{"formula": "Ni3Cu3In2", "sg": "Pmmm", "xc": "DFT-r2SCAN", "Im ε_inter at ħω = 3 eV": 11, "Im ε_inter at ħω = 5 eV": 8.8}
{"formula": "NiRh₃Ge₄", "sg": "#6", "xc": "DFT-r2SCAN", "L* value": 77, "redness (a*)": 0.00, "CIELAB b*": 2, "C*ab": 3}